According to r²SCAN+rVV10, the (100) surface of InGaWO6 (P-421m) (9.4 Å film) has a surface energy of 1.30 J/m2.
At the GGA-PBEsol level, the (101) surface of Ti3Ru2Cu (P4/mmm) (8.7 Å film) shows a surface energy of 2.79 J/m2.
According to r²SCAN+D3(BJ)-ATM+SOC, BaAu4In6 (P-6m2) (remark: doubtful) has a DOS within ~0.4 eV of E_F of 0.362 states/eV per atom.
According to LDA, CaYS2(110) surface (P4/mmm) (slab thickness = 8.3 Å) (remark: doubtful: it includes the strain energy of another functional's geometry) has a surface energy of 0.73 J/m2.
According to HSE06, YCo4Sn6(001) surface (I-42m) (slab thickness = 9.3 Å) has a DOS within ~0.2 eV of E_F of 0.516 states/eV per atom.
According to LC-ωPBE, Hg incorporated on the Cd sublattice (site 3 of 3) in ordered CdS0.25Te0.75 (Pmn21) (substituted fraction x = 1/16) has a calculated max. energy gap near E_F of 6.149 eV and a calculated ε(lowest unoccupied) − ε(highest occupied) of 6.149 eV.
At the HSE06 level, CdZn2O3(010) surface (Cc) (slab thickness = 15.1 Å) shows an average nearest-neighbor distance of 1.980 angstrom, a slab thickness between the outermost nuclei of 13.42 angstrom and a minimum interatomic distance of 1.856 angstrom.
According to r²SCAN+D3(BJ), a neutral Hf-on-vanadium antisite defect in Hf2VS4Se2 (P-3m1) (calculated in a cell of 36 atoms) has an average outward relaxation of the first-neighbor shell around the defect of 0.099 angstrom and a largest atomic shift in the host crystal of 0.099 angstrom.
At the HISS+SOC level, Ag2CdGeSe2Te2(110) surface (Fmm2) (slab thickness = 15.3 Å) shows a valence band maximum below the vacuum level of 5.79 eV.
At the GGA-PBEsol level, a neutral Ni-on-Fe antisite in FePdNi (I4mm) (27-atom cell) shows a DOS within ~0.4 eV of E_F of 0.882 states/eV per atom, a spin polarization near E_F of -50.48 %, a total spin moment m_s of the cell of 31.82 μB and a maximum spin magnetic moment on a single atom of 2.880 μB.
At the GGA-PBEsol level, BaRu2BP (I4mm) (remark: without LO-TO splitting) shows a highest phonon wavenumber at q = 0 (without LO–TO splitting) of 548 1/cm.
According to HSE06, the (11-20) surface of CsPdO6I (P312) (7.7 Å film) has a surface energy of 0.99 J/m2.
According to DD-RSH-CAM, Cd substituting for Lu in M-type LuTaO4 (C2/c) (1 in 4) has a calculated max. energy gap near E_F of 4.445 eV, a total spin moment m_s of the cell of 1 μB and a maximum spin magnetic moment on a single atom of 0.456 μB.
According to HSE06, a neutral vacant Na site in NaHSe (Ama2) (calculated in a cell of 24 atoms) has a calculated max. energy gap near E_F of 3.109 eV, a calculated ε(lowest unoccupied) − ε(highest occupied) of 0.000 eV, a total spin moment m_s of the cell of 1 μB and a maximum spin magnetic moment on a single atom of 0.165 μB.
According to r²SCAN, MgTl2SnS4 (I-42m) has an a-axis length of 7.910 angstrom and a unit-cell parameter c of 6.567 angstrom.
At the r²SCAN level, WNi6Ga (P4/mmm) shows an a-axis length of 3.569 angstrom and a unit-cell parameter c of 7.120 angstrom.
According to GGA-PBEsol, Ge5Si(100) surface (P21/m) (d_slab = 13.8 Å, hydrogen termination) has a conduction band minimum below the vacuum level of 3.72 eV.
At the MS1 level, Ga incorporated on the Cr sublattice in rock-salt CrN (Fm-3m) (substituted fraction x = 1/16) (remark: not the ground state; doubtful) shows a total spin moment m_s of the cell of 43.05 μB.
According to HSE06, Se substituting for I (next to 3 K, 2 Na and 1 Tl) in K2NaTlI4 (P2/m) (1 in 16) has an a-axis length of 8.524 angstrom, a lattice parameter b of 4.903 angstrom, a unit-cell parameter c of 8.518 angstrom, a ⟨d⟩ from the doped site to its 6 NNs of 3.258 angstrom and a volumetric strain based on volume per atom of -1.878 %.
At the vdW-DF2 level, BaCo2N2(101) surface (I4/mcm) (slab thickness = 7.5 Å) (remark: doubtful: it includes the strain energy of another functional's geometry) shows a surface energy of 0.84 J/m2.
At the r²SCAN+D3(BJ)-ATM level, a neutral Y-on-Bi antisite in K2YBiS4 (P2/m) (32-atom cell, from the pure elements) shows an E_form of -5.07 eV.
According to GGA-PBEsol, the (100) surface of CeRuSi3 (I4mm) (10.4 Å film) has a surface energy of 1.62 J/m2.
At the AM05 level, Ca4Al3Si (Pmm2) shows a DOS within ~0.4 eV of E_F of 0.624 states/eV per atom.
At the PET-MAD-S 1.6 (machine-learned potential) level, Ti3Cu2Ga (P4/mmm) shows a volume per atom of 14.4 Å³/atom.